Compound & Case & Theory & Remark & Result \\
\hline
a-HfO$_{2}$ (6.7 OH/nm²) & reaction O-H* + Si2H6 → O-SiH2(SiH3)* + H2, surface cell area 1.19 nm² & r2SCAN+rVV10 & not checked against measurements; one patch of a glass that a learned potential made & reaction energy before product desorption, relative to the separated reactants -0.57 eV; ΔE$_{rxn}$ (separated reactants → separated products) -0.46 eV; reaction energy for desorption of the gaseous product 0.11 eV \\
clean platinum (111) surface & reaction Ru(acac)2(CO)2 → C12H13O6Ru* + H* (by C-H scission; Ru(acac)2(CO)2 = bis(acetylacetonato)dicarbonylruthenium), surface cell area 1.67 nm² & rev-vdW-DF2//r2SCAN+rVV10 & not checked against measurements; its electronic state is in doubt & reaction energy before product desorption, relative to the separated reactants -2.48 eV \\
a-SiO$_{2}$ (4.1 OH/nm²) & reaction O-H* + MoCl5 → O-MoCl4* + HCl at a full inhibitor layer of (dimethylamino)dimethyl(3,3,3-trifluoropropyl)silane (bound by SiMe2(C2H4CF3)(NMe2) + H* → SiC5H10F3* + C2H7N; 2.1 per nm²), surface cell area 1.45 nm² & r2SCAN+rVV10 & not checked against measurements; one patch of a glass that a learned potential made; the slab has a lower form & reaction energy before product desorption, relative to the separated reactants 0.48 eV; ΔE$_{rxn}$ (separated reactants → separated products) 0.35 eV \\
Si(110), with one H on each top Si atom & reaction Si-H* + Hf(MeCp)2Me(OMe) → Si-Hf(MeCp)2(OMe)* + CH4 (Hf(MeCp)2Me(OMe) = methoxo(methyl)bis(methylcyclopentadienyl)hafnium), 1.25 nm² cell & rev-vdW-DF2//r2SCAN+rVV10 & not checked against measurements & reaction energy before product desorption, relative to the separated reactants -0.61 eV; ΔE$_{rxn}$ (separated reactants → separated products) -0.44 eV; E(separated products) − E(separated reactants), with the surface annealed -0.66 eV; reaction energy for desorption of the gaseous product 0.17 eV \\
bare Ru(0001) & reaction Ru(acac)3 → C15H20O6Ru* + H* (by C-H scission; Ru(acac)3 = tris(acetylacetonato)ruthenium), 1.57 nm² cell & RPBE//r2SCAN+rVV10 & not checked against measurements & annealed-surface reaction energy, separated reactants to adsorbed products 0.77 eV \\
bare (100) face of TiN & reaction [C4H9S]* + MoO2Cl2 → Cl* + [C4H9S]MoO2Cl at a full inhibitor layer of butanethiol (bound by BuSH → C4H9S* + ½ H2; 5.6 per nm²), surface cell area 1.78 nm² & r2SCAN+rVV10 & not checked against measurements; other bonds change too; the reference layer relaxed to a lower form & ΔE$_{rxn}$ (separated reactants → separated products) 1.21 eV \\
amorphous Si$_{3}$N$_{4}$ with 4.3 NH$_{2}$ and 4.3 NH per 100 Å² of surface & reaction N-H* + MoCp2H2 → N-MoH(C5H5)2* + H2 (MoCp2H2 = bis(cyclopentadienyl)dihydridomolybdenum) at a full inhibitor layer of acetic acid (bound by AcOH + NH2* → C2H3O2* + NH3; 4.3 per nm²), surface cell area 1.16 nm² & optB88-vdW//r2SCAN+rVV10 & not checked against measurements; its edge-sharing tetrahedra may be unusually reactive; one patch of a glass that a learned potential made; the slab has a lower form & reaction energy before product desorption, relative to the separated reactants 0.78 eV \\
clean tungsten (110) surface & reaction Mo(MeCp)(CO)2(NO) → O* + C8H7MoNO2* (Mo(MeCp)(CO)2(NO) = dicarbonyl(methylcyclopentadienyl)(nitrosyl)molybdenum) at a full inhibitor layer of butanethiol (bound by BuSH → C4H9S* + ½ H2; 6.1 per nm²), less one molecule per cell,, surface cell area 1.48 nm² & rev-vdW-DF2//r2SCAN+rVV10 & not checked against measurements; a spectator ligand has slipped on or left its metal; the inhibitors move aside, over an unknown barrier; the reference layer relaxed to a lower form & reaction energy before product desorption, relative to the separated reactants -1.87 eV \\
a-MoO$_{3}$ with 4.1 OH/nm² (Mo native oxide model) & reaction C4H12NSi* + H2O → C4H13NOSi + H* at a full inhibitor layer of bis(dimethylamino)dimethylsilane (bound by SiMe2(NMe2)2 + H* → SiC4H12N* + C2H7N; 2.0 per nm²), surface cell area 1.46 nm² & r2SCAN+rVV10 & this method missed its lab check on layers' densities and losses; one patch of a glass that a learned potential made & ΔE$_{rxn}$ (separated reactants → separated products) 0.89 eV \\
disordered RuO2 layer on Ru(0001), with 3.8 OH per nm² (a model of ruthenium's native oxide) & reaction O-[C4H12NSi]* + Hf(NMe2)4 → O-Hf(NMe2)3* + [C4H12NSi]NMe2 (Hf(NMe2)4 = tetrakis(dimethylamido)hafnium) at a full inhibitor layer of bis(dimethylamino)dimethylsilane (bound by SiMe2(NMe2)2 + H* → SiC4H12N* + C2H7N; 1.9 per nm²), 1.57 nm² cell & rev-vdW-DF2//r2SCAN+rVV10 & not checked against measurements; its electronic state is in doubt; one patch of a glass that a learned potential made & reaction energy before product desorption, relative to the separated reactants -0.10 eV; ΔE$_{rxn}$ (separated reactants → separated products) -1.23 eV \\
bare Mo(110) & reaction MoCl5 → MoCl4* + Cl* at a full inhibitor layer of (dimethylamino)dimethyl(3,3,3-trifluoropropyl)silane (bound by SiMe2(C2H4CF3)(NMe2) → SiC7H15NF3* + ½ H2; 2.0 per nm²), less one molecule per cell,, 1.54 nm² cell & r2SCAN+rVV10 & not checked against measurements; other bonds change too & reaction energy before product desorption, relative to the separated reactants -7.72 eV \\
amorphous WO3 with 4.1 OH per nm² (a model of tungsten's native oxide), carrying the product of O-H* + Ru(dmbd)(CO)3 → O-Ru(CO)3(dmbd·H)* & reaction Ru(CO)3(dmbd·H)* + H2 → RuH(CO)3* + dmbd·H2, 1.46 nm² cell & HSE06-D3(BJ)//r2SCAN+rVV10 & not checked against measurements; one patch of a glass that a learned potential made; the gaseous product is hardly bound there & reaction energy before product desorption, relative to the separated reactants 0.08 eV \\
wurtzite CoO(0001) with 5.7 bridging OH per nm² (a model of cobalt's native oxide) & reaction O-H* + HfCl4 → O-HfCl3* + HCl at a full inhibitor layer of butylphosphonic acid (bound by BuPO3H2 → PC4H10O3* + H*; 2.8 per nm²), 1.40 nm² cell & HSE06-D3(BJ)//r2SCAN+rVV10 & not checked against measurements; other bonds change too & reaction energy before product desorption, relative to the separated reactants -1.56 eV; ΔE$_{rxn}$ (separated reactants → separated products) -1.19 eV \\
bare Cu(110) & reaction C4H9S* → C4H9* + S* at a full inhibitor layer of butanethiol (bound by BuSH → C4H9S* + ½ H2; 5.6 per nm²), 1.08 nm² cell & rev-vdW-DF2//r2SCAN+rVV10 & r2SCAN+rVV10 missed its lab check on layers' densities and losses; a surface atom is also pulled from its site; other bonds change too; the products may lie far above their lowest places & reaction energy excluding product desorption 0.34 eV \\
clean NiSi(010) (Pnma setting, b the shortest axis) & reaction [C4H9S]* + Hf(NMe2)4 → NMe2* + [C4H9S]Hf(NMe2)3 (Hf(NMe2)4 = tetrakis(dimethylamido)hafnium) at a full inhibitor layer of butanethiol (bound by BuSH → C4H9S* + H*; 4.4 per nm²), less one molecule per cell,, surface cell area 1.13 nm² & rev-vdW-DF2//r2SCAN+rVV10 & not checked against measurements; other bonds change too; the reference layer relaxed to a lower form; the slab has a lower form & reaction energy before product desorption, relative to the separated reactants -0.61 eV; ΔE$_{rxn}$ (separated reactants → separated products) 0.38 eV \\
H-covered Si$_{0.5}$Ge$_{0.5}$(100)-(2×1) in which both atoms of every dimer carry one H each & reaction GeCl4 → GeCl3* + Cl* (opening one of the surface's Si-Ge bonds), surface cell area 1.22 nm² & optB88-vdW//r2SCAN+rVV10 & not checked against measurements; one random arrangement of the alloy; other bonds change too & reaction energy before product desorption, relative to the separated reactants 0.01 eV \\